r²SCAN+rVV10 predicts that cubic HfN(100) grown on fcc Cu(111), coincidence cell 4 has a work of separation W_sep of 2.46 J m-2, a minimum distance across the interface d_min of 2.50 angstrom and a contact potential difference Φ(HfN) − Φ(Cu) of -2.73 eV.

r²SCAN+rVV10 gives rhombohedral Bi2Te2S(0001) grown on rhombohedral KPrS2(0001) a work of separation W_sep of 0.228 J m-2, a minimum distance across the interface d_min of 3.64 angstrom and an interfacial dipole shift of 1.47 eV.

r²SCAN+rVV10 gives cubic RbH(100) grown on cubic SrS(100), coincidence cell 2 a work of separation W_sep of 0.410 J m-2, a minimum distance across the interface d_min of 2.71 angstrom and an interfacial dipole shift of -2.05 eV.

r²SCAN+rVV10 gives R-3m NaHF2(11-20) on P63mc AlN(11-20) a work of separation W_sep of 2.82 J m-2, a minimum distance across the interface d_min of 1.02 angstrom and an interfacial dipole shift of -1.72 eV.

r²SCAN+rVV10 gives P42/mnm RuO2(100) on R-3m RbLaSe2(10-14) (remark: this method failed a lab check: work of separation) a work of separation W_sep of 1.03 J m-2.

r²SCAN+rVV10 predicts that W(110) on AlF3(01−12) (rhombohedral trifluoride structure) (remark: this method failed a lab check: a work of adhesion's change between two substrates) has a work of separation W_sep of 0.590 J m-2, an interfacial work of adhesion (bounded above by 2γ of the metal) of 0.586 J m-2 and a wetting angle θ of 148 deg.

r²SCAN+rVV10 gives c-BN(110) grown on orthorhombic MgTi2O5(001), coincidence cell 3 a work of separation W_sep of 1.42 J m-2, a minimum distance across the interface d_min of 1.49 angstrom and an interfacial dipole shift of 1.66 eV.

r²SCAN+rVV10 gives I4/mmm Na4OI2(001) on P42/ncm AuI(001) a work of separation W_sep of 0.163 J m-2, a minimum distance across the interface d_min of 3.68 angstrom and an interfacial dipole shift of -0.0380 eV.

r²SCAN+rVV10 predicts that hexagonal Ho(10-11) grown on cubic BAs(110) (remark: this method failed a lab check: work of separation) has a work of separation W_sep of 2.97 J m-2.

r²SCAN+rVV10 predicts that zinc-blende BeTe(110) grown on cubic CdS(110) has a work of separation W_sep of 1.30 J m-2, a minimum distance across the interface d_min of 2.08 angstrom and an interfacial dipole shift of 0.135 eV.

r²SCAN+rVV10 gives tetragonal Hf3Ge2(110) grown on cubic Pd3Sn(111) a work of separation W_sep of 3.48 J m-2, a minimum distance across the interface d_min of 2.37 angstrom and a contact potential difference Φ(Hf3Ge2) − Φ(Pd3Sn) of -0.275 eV.

r²SCAN+rVV10 predicts that R-3m RbTmS2(10-14) on F-43m InP(110) has a work of separation W_sep of 0.642 J m-2, a minimum distance across the interface d_min of 2.62 angstrom and an interfacial dipole shift of -1.29 eV.

r²SCAN+rVV10 gives Pnnm In4Te3(010) on F-43m BP(110) a work of separation W_sep of 0.691 J m-2, a minimum distance across the interface d_min of 2.33 angstrom and an interfacial dipole shift of -1.25 eV.

r²SCAN+rVV10 gives C2/c Nb2O5(100) on Fm-3m ZrO2(110) a work of separation W_sep of 1.81 J m-2, a minimum distance across the interface d_min of 1.92 angstrom and an interfacial dipole shift of 2.28 eV.

r²SCAN+rVV10 predicts that tetragonal MgH2(101) grown on monoclinic Te2O5(100), coincidence cell 3 has a work of separation W_sep of 1.61 J m-2, a minimum distance across the interface d_min of 1.69 angstrom and an interfacial dipole shift of -1.99 eV.

r²SCAN+rVV10 predicts that C2/c PrNbO4(22-1) on R-3m Sr2NBr(0001) has a work of separation W_sep of 0.765 J m-2, a minimum distance across the interface d_min of 2.57 angstrom and an interfacial dipole shift of -0.179 eV.